Calculations on PtPdTi2GeSi (Pmm2) (SL with (m, n) = (1, 1)) with DFT-PBE yield a cell volume per atom of 17.4 Å³ per atom.
With PW91, we obtain for Ga2AlP3 (P3m1) a cell volume per atom of 21.1 Å³ per atom.
Calculations on SnHfBaSrO6 (P4mm) (SL with (m, n) = (1, 1)) with MACE-MPA-0 (machine-learned potential) yield a cell volume per atom of 14.4 Å³ per atom.
With MACE-MPA-0 (machine-learned potential), we obtain for Cd2AgAuMg2 (P-6m2) a cell volume per atom of 20.0 Å³ per atom.
With DFT-PBE, we obtain for BiNa2SbS3Te (Cm) (SL with (m, n) = (1, 1)) a cell volume per atom of 26.1 Å³ per atom.
Calculations on VWS2Te2 (P3m1) with PBE+D3(BJ) yield a cell volume per atom of 20.1 Å³ per atom.
With Tersoff (force field), we obtain for ordered Si0.5Ge0.5 (Pmma) (SL with (m, n) = (4, 4)) a cell volume per atom of 21.3 Å³ per atom.
With DFT-PBE, we obtain for Cd2Mn2AsPI2 (P3m1) (SL with (m, n) = (1, 1)) a cell volume per atom of 24.7 Å³ per atom.
Calculations on Pd2SiGe (Pmc21) (1 + 1 superlattice) with DFT-r2SCAN yield a cell volume per atom of 15.5 Å³ per atom.
With DFT-PBEsol, we obtain for CdMg3Se2S2 (Cm) (1 + 1 superlattice) a cell volume per atom of 24.8 Å³ per atom.
Calculations on ordered Ba0.5Sr0.5TiO3 (P4/mmm) (SL with (m, n) = (1, 1)) with DFT-r2SCAN yield a cell volume per atom of 12.4 Å³ per atom.
Calculations on Mg3AsP (P-3m1) (2 + 2 superlattice) with MACE-MPA-0 (machine-learned potential) yield a cell volume per atom of 20.8 Å³ per atom.
Calculations on Ag3Li (P63/mmc) with DFT-PBEsol yield a cell volume per atom of 16.0 Å³ per atom.
Calculations on ordered NiSe0.5S0.5 (P-6m2) (SL with (m, n) = (1, 1)) with PET-OMat-S (machine-learned potential) yield a cell volume per atom of 14.4 Å³ per atom.
Calculations on BiNaTeSe (P3m1) (SL with (m, n) = (4, 4)) with DFT-PBE yield a cell volume per atom of 38.5 Å³ per atom.
Calculations on SnMgAg2Y2 (P3m1) (SL with (m, n) = (1, 1)) with DFT-PBE yield a cell volume per atom of 24.2 Å³ per atom.
With MACE-MPA-0 (machine-learned potential), we obtain for NiPd2TiSi4 (Pm) a cell volume per atom of 14.3 Å³ per atom.
With GFN1-xTB (tight binding), we obtain for GaAl2PAs2 (Imm2) a cell volume per atom of 22.1 Å³ per atom.
Calculations on YTaGe2 (Pmc21) with MACE-MPA-0 (machine-learned potential) yield a cell volume per atom of 19.3 Å³ per atom.
Calculations on tungsten sulfoselenide (WSeS) (R3m) (SL with (m, n) = (4, 4)) with PBE+D3(BJ) yield a cell volume per atom of 18.6 Å³ per atom.
With DFT-PBEsol, we obtain for InScGaAlO6 (R3) (2 + 2 superlattice) a cell volume per atom of 10.7 Å³ per atom.
Calculations on ZrHf3SiCN2 (P1) (SL with (m, n) = (2, 2)) with DFT-PBEsol yield a cell volume per atom of 13.9 Å³ per atom.
Calculations on TiTaV2C4 (P2/m) (SL with (m, n) = (1, 1)) with DFT-PBE yield a cell volume per atom of 9.9 Å³ per atom.
With DFT-PBE, we obtain for PtCu (P4/mmm) (SL with (m, n) = (3, 3)) a cell volume per atom of 13.8 Å³ per atom.